Ca7In3N2 in #65; DFT (r2SCAN); maximum ρλ over the transport axes: 42.5 ×10⁻¹⁶ Ω m²
Sr8Ag3Au2 in #65; DFT (r2SCAN); maximum ρλ over the transport axes: 41.4 ×10⁻¹⁶ Ω m²
Y2Pt2In3 in #12; DFT (r2SCAN); maximum ρλ over the transport axes: 17.7 ×10⁻¹⁶ Ω m²
Zn7GaAl4 in #164; DFT (r2SCAN); maximum ρλ over the transport axes: 8.80 ×10⁻¹⁶ Ω m²
Sr3BiO6 in #14; DFT (r2SCAN); maximum ρλ over the transport axes: 195 ×10⁻¹⁶ Ω m²; transport spin polarization P_t: -100 %
Ca2Zn3InAl4 in #115; DFT (r2SCAN); maximum ρλ over the transport axes: 37.1 ×10⁻¹⁶ Ω m²
HfVAl in #63; DFT (r2SCAN); maximum ρλ over the transport axes: 40.9 ×10⁻¹⁶ Ω m²
CaAuInGa in #12; DFT (r2SCAN); maximum ρλ over the transport axes: 28.4 ×10⁻¹⁶ Ω m²
Ti2CuSi2 in C2/m; DFT (r2SCAN); maximum ρλ over the transport axes: 20.1 ×10⁻¹⁶ Ω m²
Sr2Pd2Ga in #71; DFT (r2SCAN); maximum ρλ over the transport axes: 66.7 ×10⁻¹⁶ Ω m²
Fe2AlGe in #123; DFT (r2SCAN); maximum ρλ over the transport axes: 19.1 ×10⁻¹⁶ Ω m²
Ba2Pd4ZnGe3 in #115; DFT (r2SCAN); maximum ρλ over the transport axes: 30.6 ×10⁻¹⁶ Ω m²
NbNiAl in Amm2; DFT (r2SCAN); maximum ρλ over the transport axes: 32.3 ×10⁻¹⁶ Ω m²; transport spin polarization P_t: 11 %
Ni6SnGe in P4/mmm; DFT (r2SCAN); maximum ρλ over the transport axes: 30.5 ×10⁻¹⁶ Ω m²; transport spin polarization P_t: 7 %
La2RhP in #38; DFT (r2SCAN); maximum ρλ over the transport axes: 268 ×10⁻¹⁶ Ω m²
TiV5Mo2 in #139; DFT (r2SCAN); maximum ρλ over the transport axes: 6.34 ×10⁻¹⁶ Ω m²; transport spin polarization P_t: 9 %
Y2ScPtAu2In3 in #38; DFT (r2SCAN); maximum ρλ over the transport axes: 42.3 ×10⁻¹⁶ Ω m²
La3GaSb in #11; r2SCAN+rVV10; maximum ρλ over the transport axes: 87.6 ×10⁻¹⁶ Ω m²; transport spin polarization P_t: 42 %
YMgIn in #189; DFT (r2SCAN); maximum ρλ over the transport axes: 134 ×10⁻¹⁶ Ω m²
La4AuTe3 in #65; r2SCAN+rVV10; maximum ρλ over the transport axes: 50.8 ×10⁻¹⁶ Ω m²; transport spin polarization P_t: -7 %
Zr3Ni12Ga in P4/mmm; DFT (r2SCAN); maximum ρλ over the transport axes: 62.8 ×10⁻¹⁶ Ω m²; transport spin polarization P_t: 12 %
LaPdCuP2 in #119; DFT (r2SCAN); maximum ρλ over the transport axes: 27.2 ×10⁻¹⁶ Ω m²
MnPd4Ag3 in #139; DFT (r2SCAN); maximum ρλ over the transport axes: 14.9 ×10⁻¹⁶ Ω m²; transport spin polarization P_t: 40 %
Mo2IrB2 in #127; DFT (r2SCAN); maximum ρλ over the transport axes: 25.1 ×10⁻¹⁶ Ω m²